Calculated properties

Compound & Symmetry & Functional & Remark & Mixing energy relative to Ta$_2$O$_5$ and Nb$_2$O$_5$ in the Pbam structure [meV per atom] \\
\hline
Ta3NbO10 & Pm & r2SCAN+rVV10 & doubtful: it includes the strain energy of another functional's geometry & 0.774 \\